First-principles data

## PbSb2O6-type CaSb₂O₆ in P3̄1m, no. 162, Oᵢ, in the growth that favours it most
r2SCAN with HSE06 band edges results
energy of defect formation with the Fermi level at the gap centre: 3.12 eV